compound & system & theory & remark & result \\
\hline
amorphous Al$_2$O$_3$ network & reaction Al-O + NH3 → Al-NH2 + H-O of one molecule with one Al-O bond, at one 1.75 Å bond picked for a low product, with the attacked Al bonded to 4 O, and the leaving O to 2 Al at an angle of 141° to the bond & PBE0-D3(BJ) on r2SCAN+rVV10 geometries & a learned potential made the glass; the molecule splits at another bond first; the attacked bond doesn't fully break & calculated HOMO–LUMO gap of the product cell at Γ 6.29 eV \\
amorphous ZrO2 & reaction Zr-O + H2O → Zr-OH + H-O of one molecule with one Zr-O bond, at one 2.01 Å bond picked for a low transition state, with the attacked Zr bonded to 7 O, and the leaving O to 2 Zr at an angle of 150° to the bond & PBE0-D3(BJ) on r2SCAN+rVV10 geometries & a learned potential made the glass; the molecule falls apart with next to no barrier; the attacked bond doesn't fully break & calculated HOMO–LUMO gap of the product cell at Γ 5.77 eV \\
SiO$_2$ (amorphous, Si:OH = 6:1, model formula Si$_{36}$O$_{75}$H$_6$) & reaction Si-O + HCl → Si-Cl + H-O of one molecule with one Si-O bond, at one 1.61 Å bond picked for a low transition state, with the attacked Si bonded to 4 O, and the leaving O to 2 Si at an angle of 140° to the bond & PBE0-D3(BJ) on r2SCAN+rVV10 geometries & the glass is a bond-switching model & calculated zone-center band gap of the bare supercell before adding the molecule 8.32 eV; calculated band gap E$_g$ of the simulation cell (Γ point, pre-reactive complex) 8.16 eV; calculated HOMO–LUMO gap of the product cell at Γ 8.02 eV \\
porous OSG low-k dielectric (SiCOH) with Si:CH3 = 3:2 (represented by Si$_{27}$C$_{18}$O$_{45}$H$_{54}$) & reaction Si-O + HCl → Si-Cl + H-O of one molecule with one Si-O bond, at one 1.62 Å bond picked as typical, with the attacked Si bonded to 3 O and 1 C, and the leaving O to 2 Si at an angle of 141° to the bond & PBE0-D3(BJ) on r2SCAN+rVV10 geometries & the glass is a bond-switching model & calculated zone-center band gap of the bare supercell before adding the molecule 7.82 eV; calculated band gap E$_g$ of the simulation cell (Γ point, pre-reactive complex) 7.87 eV; calculated electronic gap of the cell at k = 0 in the transition state (TS) 7.02 eV; calculated HOMO–LUMO gap of the product cell at Γ 7.71 eV \\
hydrogenated silicon-rich silicon nitride (SRN, a-SiN:H, H atomic fraction 13%) represented by Si$_{52}$N$_{56}$H$_{16}$ & reaction Si-Si + H2O → Si-OH + H-Si of one molecule with one Si-Si bond, at one 2.34 Å bond picked as typical, with the attacked Si bonded to 3 N and 1 Si, and the leaving Si to 2 N and 2 Si at angles of 98°, 118° and 121° to the bond & r2SCAN+rVV10 & the glass is a bond-switching model; leaves out any barrier to the bond's final parting & calculated electronic gap of the cell at k = 0 in the transition state (TS) 2.54 eV \\
amorphous GeS$_2$ network & reaction Ge-S + HF → Ge-F + H-S of one molecule with one Ge-S bond, at one 2.14 Å bond picked for a low product, with the attacked Ge bonded to 3 S, and the leaving S to 2 Ge at an angle of 100° to the bond & PBE0-D3(BJ) on r2SCAN+rVV10 geometries & a learned potential made the glass & calculated zone-center band gap of the bare supercell before adding the molecule 2.79 eV \\
amorphous Si:H at 10 at.% H concentration (cell composition H$_{12}$Si$_{108}$) & reaction Si-Si + HF → Si-F + H-Si of one molecule with one Si-Si bond, at one 2.49 Å bond picked for a low transition state, with the attacked Si bonded to 4 Si, and the leaving Si to 4 Si at angles of 82°, 111° and 132° to the bond & r2SCAN+rVV10 & a learned potential made the glass & calculated zone-center band gap of the bare supercell before adding the molecule 1.36 eV; calculated band gap E$_g$ of the simulation cell (Γ point, pre-reactive complex) 1.31 eV; calculated HOMO–LUMO gap of the product cell at Γ 1.33 eV \\
hydrogenated amorphous silicon nitride (SiN:H) with 20% H (modelled as Si44N62H26) & reaction Si-H + H2O → Si-OH + H2 of one molecule with one Si-H bond, at one 1.49 Å bond picked for a low transition state, with the attacked Si bonded to 1 H and 3 N, and the leaving H to 1 Si & PBE0-D3(BJ) on r2SCAN+rVV10 geometries & the glass is a bond-switching model & calculated zone-center band gap of the bare supercell before adding the molecule 6.19 eV; calculated band gap E$_g$ of the simulation cell (Γ point, pre-reactive complex) 6.12 eV; calculated electronic gap of the cell at k = 0 in the transition state (TS) 6.11 eV; calculated HOMO–LUMO gap of the product cell at Γ 6.11 eV \\
amorphous SiCN:H with a hydrogen content of 39 at.% (simulation cell Si$_{36}$N$_{22}$C$_{28}$H$_{54}$) & reaction Si-H + H2O → Si-OH + H2 of one molecule with one Si-H bond, at one 1.49 Å bond picked as typical, with the attacked Si bonded to 1 H and 3 C, and the leaving H to 1 Si & r2SCAN+rVV10 & the glass is a bond-switching model & calculated zone-center band gap of the bare supercell before adding the molecule 3.89 eV; calculated band gap E$_g$ of the simulation cell (Γ point, pre-reactive complex) 3.88 eV; calculated electronic gap of the cell at k = 0 in the transition state (TS) 3.87 eV; calculated HOMO–LUMO gap of the product cell at Γ 3.92 eV \\
amorphous AlN network & reaction Al-N + HCl → Al-Cl + H-N of one molecule with one Al-N bond, at one 1.89 Å bond picked as typical, with the attacked Al bonded to 4 N, and the leaving N to 4 Al at angles of 100°, 121° and 122° to the bond & PBE0-D3(BJ) on r2SCAN+rVV10 geometries & a learned potential made the glass; the molecule falls apart with no barrier; the attacked bond doesn't fully break & calculated HOMO–LUMO gap of the product cell at Γ 4.04 eV \\
amorphous Zn$_2$SiO$_4$ network & reaction Si-O + HF → Si-F + H-O of one molecule with one Si-O bond, at one 1.61 Å bond picked as typical, with the attacked Si bonded to 4 O, and the leaving O to 1 Si and 2 Zn at angles of 130° and 139° to the bond & PBE0-D3(BJ) on r2SCAN+rVV10 geometries & a learned potential made the glass & calculated zone-center band gap of the bare supercell before adding the molecule 4.85 eV \\
a-SiBCN (8 at.% H, Si$_{28}$B$_{24}$N$_{54}$C$_8$H$_{10}$ supercell) & reaction Si-C + HBr → Si-Br + H-C of one molecule with one Si-C bond, at one 1.89 Å bond picked for a low transition state and as typical, with the attacked Si bonded to 2 N and 2 C, and the leaving C to 1 B and 3 Si at angles of 81°, 103° and 115° to the bond & r2SCAN+rVV10 & the glass is a bond-switching model; this glass's gap and easiest reactions may be those of defects & calculated zone-center band gap of the bare supercell before adding the molecule 2.74 eV \\
amorphous organosilicate dielectric (SiCOH) averaging 0.33 methyl groups per silicon atom (simulated as Si$_{30}$C$_{10}$O$_{55}$H$_{30}$) & reaction Si-O + H2O → Si-OH + H-O of one molecule with one Si-O bond, at one 1.6 Å bond picked as typical, with the attacked Si bonded to 4 O, and the leaving O to 2 Si at an angle of 164° to the bond & r2SCAN+rVV10 & the glass is a bond-switching model & calculated zone-center band gap of the bare supercell before adding the molecule 6.20 eV; calculated band gap E$_g$ of the simulation cell (Γ point, pre-reactive complex) 5.90 eV; calculated HOMO–LUMO gap of the product cell at Γ 5.91 eV \\
amorphous Ta$_3$N$_5$ network & reaction Ta-N + HF → Ta-F + H-N of one molecule with one Ta-N bond, at one 1.91 Å bond picked for a low product, with the attacked Ta bonded to 4 N, and the leaving N to 3 Ta at angles of 109° and 133° to the bond & r2SCAN+rVV10 & a learned potential made the glass & calculated zone-center band gap of the bare supercell before adding the molecule 1.68 eV \\
borosilicate glass (Si$_{30}$B$_8$O$_{72}$ model, Si:B = 15:4) & reaction B-O + NH3 → B-NH2 + H-O of one molecule with one B-O bond, at one 1.36 Å bond picked as typical, with the attacked B bonded to 3 O, and the leaving O to 1 B and 1 Si at an angle of 125° to the bond & PBE0-D3(BJ) on r2SCAN+rVV10 geometries & the glass is a bond-switching model & calculated zone-center band gap of the bare supercell before adding the molecule 8.24 eV; calculated band gap E$_g$ of the simulation cell (Γ point, pre-reactive complex) 7.72 eV; calculated electronic gap of the cell at k = 0 in the transition state (TS) 7.45 eV; calculated HOMO–LUMO gap of the product cell at Γ 6.80 eV \\
amorphous Hf$_2$Si$_2$O$_5$N$_2$ network & reaction Hf-O + HF → Hf-F + H-O of one molecule with one Hf-O bond, at one 1.89 Å bond picked as typical, with the attacked Hf bonded to 3 O and 2 N, and the leaving O to 1 Si and 1 Hf at an angle of 157° to the bond & r2SCAN+rVV10 & a learned potential made the glass & calculated zone-center band gap of the bare supercell before adding the molecule 3.23 eV; calculated band gap E$_g$ of the simulation cell (Γ point, pre-reactive complex) 3.25 eV \\